1. PdAg$_2$Au (space group P4/mmm): anisotropic Eliashberg theory in PBEsol T$_c$ obtained by solving the anisotropic Eliashberg equations 0.0 K
2. LiB3O5 (space group I-42d): DFT (r2SCAN) net magnetization 0.00 μ_B/atom